DFT results

According to PBE0-D3(BJ)//ωB97X-D3(BJ), gaseous Ta(SH)5 (name: pentakis(sulfanyl)tantalum) (remark: not checked against measurements) has a vertical ionisation energy (VIE) of 9.07 eV, an adiabatic ionization potential of 8.27 eV, an EA_v of 2.12 eV, an electron affinity (adiabatic) of 2.53 eV and an anion VDE of 2.86 eV. At the rev-vdW-DF2 level, the band of the Mo-Cl stretch of Cl bonded to Mo (mixed with the skeletal bend at Mo bonded to Cl, two O and Si; one mode per cell) at the reacting site after the step Si-H* + MoO2Cl2 → Si-MoO2Cl* + HCl on Si(100)-(2×1), with one H on each dimer atom (1.2 nm² cell) (remark: the product may have lower forms) shows a harmonic normal-mode frequency of 424 cm^-1. According to r²SCAN+rVV10, a rearranged, otherwise clean β-Ga2O3(010) slab with HF adsorbed at an areal density of 7.3 nm⁻² (A = 1.37 nm² per surface cell) (remark: a rebuilt layer, which a real surface needn't reach) has a vacuum level offset between the modified and unmodified surfaces (modified minus unmodified), referenced to the bulk-like region of the slab of 0.18 eV. According to LAK on r²SCAN geometries, an O atom (bonded to 1 In, 1 Ga and 1 Zn; 2.99 Å from the defect) at an O vacancy (charge +2; the missing O was bonded to 2 In, 1 Ga and 1 Zn; nearest metals Zn at 1.9 Å, Ga at 2.0 Å, In at 2.3 Å, In at 3.1 Å and In at 3.6 Å) in low-density amorphous InGaZnO4 (5.24 g/cm³) (remark: such values missed their lab check; a learned potential made the glass; includes a lasting rearrangement of the glass) has a ¹⁷O NMR quadrupolar coupling parameter C_Q of 4.88 MHz. At the ωB97M-V without VV10//ωB97X-D3(BJ) level, gaseous C2H3F (name: fluoroethylene) shows a permanent dipole moment of 1.41 D and a static isotropic electronic polarizability α_iso of 4.18 Å³. At the LC-ωPBE-D3(BJ)/SMD//B3LYP-D4 level, the aqueous cleavage of the V-O bond of VO(OH)2-OVO(OH)2 (a cluster model of V2O5) by F⁻ (3 further explicit waters, etchant at 1 mol/L, a path on which the metal first binds the new group) (remark: this method missed its lab check; in ωB97M-V/SMD it lies below a neighboring minimum, so is no barrier from that side; includes the metal's uptake of water; the metal may hold too few waters; forms with a further bridge, which can be much lower, were left out) shows a G(TS2, 2 H transfers) − G(separated reactants) at 25 °C of 1.7 kJ mol⁻¹. At the LDA on rescaled PBEsol geometries level, the (1 1 -1) surface of MoSi2 (C11b structure, unreconstructed, vicinal to (110), third lowest-energy edge termination in PBEsol at midway chemical potentials, whose least coordinated atom is Mo with 5 neighbours, with 1 fewer Si atom per period than the crystal and its terraces would have) (remark: not checked against measurements) shows a workfunction of 3.9 eV. According to HSE06 (relaxed in HSE06) + transition-state theory with r²SCAN prefactors, oxygen vacancy in amorphous indium–gallium oxide (In:Ga atomic ratio 1:2) (remark: a learned potential made the glass; not checked against measurements) has a SD over samples of the activation energy for defect diffusion (charge +2, 100–400 °C) of 0.40 eV. At the r²SCAN+rVV10//rev-vdW-DF2 level, HF adsorbed on Cu(111) (remark: the same calculation in rev-vdW-DF2 missed its lab check on binding energies) shows a G_ads (harmonic), 10 Pa, 200 °C of 0.67 eV, a G_ads (harmonic), 10 Pa, 300 °C of 0.84 eV and a G_ads (harmonic), 10 Pa, 400 °C of 1.01 eV. According to r²SCAN+rVV10 with PBEsol's Born charges and ε∞, MgO:Be (rock salt, 4 Be_Mg in 16 f.u.) (one quasi-random cell, (001) film at 0% biaxial strain, space group P1, pseudocubic axes a ≤ b, single domain at 0 K and fixed strain) (remark: this method missed its lab check; r2SCAN+rVV10 misses the rise in permittivity seen in real (Be,Mg)O films) has an average static dielectric constant of 9.60, an out-of-plane static dielectric constant of 9.92, a total (electronic + ionic) dielectric constant along a of 9.22, a static relative permittivity along the b axis of 9.63 and a total (ionic + electronic) dielectric constant in the c direction of 9.95. According to ωB97M(2) with measured sublimation enthalpies and rev-vdW-DF2's formation energy of the solid, the reaction TaI5(g) + 2 SiCl4(g) + 13/2 H2(g) → TaSi2(s) + 8 HCl(g) + 5 HI(g) (remark: the same calculation in ωB97M-V missed its lab check) has a ΔH_298K for the reaction of 7.81 eV. According to rev-vdW-DF2//r²SCAN+rVV10, the reaction Hf(NMe2)4 → Hf(NMe2)3* + NMe2* (Hf(NMe2)4 = tetrakis(dimethylamido)hafnium) on Mo(110)-(2×1)-O (0.5 ML, threefold hollow sites) (slab cell with a surface area of 1.12 nm²) (remark: r2SCAN+rVV10 missed its lab check on barriers; from a constrained structure, not a true saddle; the adsorbed molecule has a nearly broken bond) has an activation energy from the adsorbed state of 3.07 eV. At the HSE06 level, an O vacancy with added N near the interface of amorphous Al2O3 on amorphous SiO2 (0.6 Å into the amorphous Al2O3 from interface 1) (remark: one site in one model; not checked against measurements) shows a dissociation energy for release of a free N atom, defect charge q = 0 in both initial and final states of 4.71 eV and an energy released on binding a free N atom, with the Fermi level at mid-gap of amorphous Al2O3 of 4.71 eV. According to rev-vdW-DF2//r²SCAN+rVV10, the etch step *RuO2 + *F → RuO2F(g) (the Ru is an adatom, and takes F from the terrace) on Ru(0001) whose terrace holds 1.0 F atoms per nm² (A = 1.01 nm² per surface cell) (remark: not checked against measurements; the open-shell product is less sure) has an energy change of reaction through to fully separated products of 4.37 eV and a desorption energy (E_des) of the gas-phase product of 4.65 eV. At the optB88-vdW//rev-vdW-DF2 level, an adlayer of Cp on Si-terminated C54-TiSi2(111) (lateral cell area: 1.82 nm²) (remark: not checked against measurements) shows a mean formation energy per adsorbate at 5.0 per nm², against CH4(g) and H2(g) of 5.85 eV. According to B2GP-PLYP-D3(BJ)//ωB97X-D3(BJ), the dissociative attachment process e + TaO(OH) → O⁻ + Ta(OH) in the gas phase (remark: not checked against measurements; spin-contaminated) has a thermochemical reaction threshold ΔE(0 K) of 6.94 eV. At the HSE06-D3(BJ) on r²SCAN+rVV10 geometries level, a monolayer of PtSe2 stacked on an identically oriented HfSe2 monolayer in the AbC AbC arrangement (stacking order: bottom → top, anions: uppercase, in-plane lattices: strained to match) (remark: not checked against measurements) shows an electrostatic potential difference (vacuum above minus vacuum below) of -80.5 mV. At the r²SCAN ΔSCF on r²SCAN+rVV10 geometries level, an O atom (in C4H10AlO4; bonded to 2 O) of the adsorbed product of the step O-AlMe(OiPr)* + O3 → O-AlMe(OCMe2-OOOH)* (earlier: AlMe2(OiPr) monomer binds at O-H and loses Me as CH4) on (101) surface of α-cristobalite SiO2 with a single-silanol density of 4.9 nm⁻² (areal coverage of 0.61 per square nanometer) (remark: its lab check passed, but had no case like this; the product may have lower forms) shows an O 1s BE shift from the substrate line (initial-state part only) of 2.64 eV. At the r2SCAN level, an O atom (bonded to 3 Ga and 1 Zn; 3.26 Å from the defect) at interstitial H (charge -1; as H on metal; nearest metals Ga at 1.6 Å, Ga at 2.4 Å, Ga at 2.9 Å, Ga at 3.0 Å and Zn at 3.1 Å) in amorphous oxide of Ga and Zn in the atomic ratio 5:1 (remark: not checked against measurements; a learned potential made the glass; usually not the lowest form at this charge; without the cell's charged background, about 0.2 eV higher per unit of positive charge; with the core hole its sign may differ) shows a ΔE_B(O 1s, initial state) with respect to the pristine-film O average of 0.12 eV and a defect-induced initial-state shift in the O 1s binding energy of the same atom of -0.09 eV. According to r²SCAN-D4//PBE0-D3(BJ), the gas-phase reaction CH3C(CH3)C(CH3)CH3 → CH3C(CH2)C(CH3)CH3 + H (remark: not checked against measurements) has a heat of reaction, ΔH, at 298 K of 330.8 kJ mol⁻¹. According to PBE0-D3(BJ)//ωB97X-D3(BJ), cleavage of the SnF3–F bond in gas-phase SnF4 (remark: not checked against measurements) has a bond dissociation energy at 0 K of 4.37 eV. According to r²SCAN+rVV10//rev-vdW-DF2, an adlayer of atomic O on Al/Ir-terminated IrAl(110) (1.02 nm² cell) (remark: not checked against measurements; the surface itself rearranges) has a ΔE_f per adsorbate at 8.8 nm^-2 vs. O2(g), mean of -3.03 eV, a ΔE_f per adsorbate at 9.8 nm^-2 vs. O2(g), mean of -2.98 eV, a ΔE_f per adsorbate at 11.7 nm^-2 vs. O2(g), mean of -2.88 eV, a ΔE_f per adsorbate at 13.7 nm^-2 vs. O2(g), mean of -2.77 eV and a ΔE_f per adsorbate at 15.6 nm^-2 vs. O2(g), mean of -2.67 eV. According to rev-vdW-DF2, an ordered monolayer of the phosphonic acid C10H6F17O3P (R-PO(OH)2 → RPO3* + H2, R = 1H,1H,2H,2H-perfluorodecyl) on bare W(110) surface (areal density 2.83 nm⁻², 1-molecule supercell) (remark: not checked against measurements) has an average reaction energy per adsorbate (uncoated surface and gas as reference, negative = favourable) of -3.90 eV, a monolayer formation energy per unit area from the uncoated surface and the gas (negative if favourable) of -11.0 eV/nm² and a bare-substrate work function of 5.08 eV. At the optB88-vdW on rev-vdW-DF2 geometries level, an ordered monolayer of the thiol C10H5F17S (R-SH → RS* + ½ H2, R = 1H,1H,2H,2H-perfluorodecyl) on bare (100)-oriented TiN surface (remark: this kind of calculation missed its lab check) shows a molecular areal density of lowest energy per molecule (candidates 2.8, 3.2 and 3.74) of 3.20 molecules/nm². At the r²SCAN+rVV10 level, the etch step (*N)2(*NH)Si(OCH3) + HF(g) → (*N)2(*NH)SiF + CH3OH(g) (HF replacing OCH3) on β-phase Si3N4 (0001) surface functionalized with NH2 at 6.0 groups/nm² and NH at 6.0 groups/nm² (1.50 nm² slab model) shows a calculated thin-slab energy gap before the reaction step, taking surface states into account of 3.76 eV, a calculated E_g of the thin slab at the TS, surface states included of 3.63 eV and a calculated post-step slab gap (thin slab, incl. surface states, free of gaseous products) of 3.85 eV. At the ωB97M-V//PBE0-D3(BJ) level, the gas-phase reaction HfCl(NH2)3 → Hf(NH2)3 + Cl (remark: not checked against measurements) shows a ΔH_diss(298 K) of the bond of 535.0 kJ mol⁻¹, a ΔG_r at 298 K and 1 bar of 495 kJ mol⁻¹, a ΔG_r at 500 K and 1 bar of 468 kJ mol⁻¹ and a ΔG_r at 700 K and 1 bar of 441 kJ mol⁻¹. According to r²SCAN+rVV10, the band of the Si-Si stretch of SiH2 bonded to two Si (mixed with the Si-Si stretch of SiH3 bonded to Si; motion of the slab's own bonds; one mode per cell) at the reacting site after the step Si2H6(g) → Si2H5* + H* (at the two atoms of one dimer (bare Si and bare Si)) on clean Si0.25Ge0.75(001)-2×1 (A_cell = 2.5 nm²) (remark: not checked against measurements; this method's intensities are noisy on Si and Ge, and weak ones by twofold or more; the product may have lower forms) has an absolute IR intensity A per cell (E-field perpendicular to the surface) of 0.6 km/mol. At the PBEsol + Boltzmann transport level, MoAl5 in R-3c (remark: the same calculation in r2SCAN missed its lab check) shows an EMFP at 295 K, ∥ a (ρλ product / phonon-limited resistivity) of 11.1 nm, an electron mean free path λ along c at 295 K, from the ρλ product and the phonon-limited resistivity of 9.81 nm, a current-weighted average electronic mean free path in the a direction at 295 K of 12.1 nm and a c-axis electron mean free path at 295 K (current-weighted average) of 11.5 nm. According to r²SCAN with HSE06 band edges, O_As in cubic BAs in F-43m (remark: this method missed its lab check) has a (+/0) level relative to the valence band maximum of 0.37 eV, a (+/0) level's depth below the conduction band minimum of 1.46 eV, a (0/-) level relative to the valence band maximum of 1.12 eV and a (0/-) level's depth below the conduction band minimum of 0.71 eV. At the ωB97M-V//PBE0-D3(BJ) level, the gas-phase reaction HfH4 + H2O → HfH3(OH) + H2 (remark: not checked against measurements) shows a ΔrH(298 K) of -206.4 kJ mol⁻¹, a ΔG_r at 298 K and 1 bar of -204 kJ mol⁻¹, a ΔG_r at 500 K and 1 bar of -203 kJ mol⁻¹ and a ΔG_r at 700 K and 1 bar of -204 kJ mol⁻¹. At the PBE0-D3(BJ)/SMD//B3LYP-D4 with 12 explicit outer waters level, the reaction of [WO2F3(OH)]²⁻ with HF in water to give [WO2F4]²⁻ and H2O (remark: not checked against measurements, and ωB97M-V/SMD's mean absolute error on binding constants is 1.8 log units) shows a logarithm of the equilibrium constant (log_10 K) at 25 °C of 3.6. At the PBEsol on rescaled r²SCAN geometries level, a free-standing [10-10] NW (diameter 1.16 nm) of Os in P63/mmc (36-atom repeat unit, axial transport at 300 K) (remark: not checked against measurements; functionals differ widely on its moments) shows a ballistic conductance at E − E_F = -0.2 eV of 6.99 G₀, a ballistic conductance at E − E_F = -0.1 eV of 7.73 G₀, a ballistic conductance at E − E_F = +0.1 eV of 10.1 G₀ and a ballistic conductance at E − E_F = +0.2 eV of 8.73 G₀.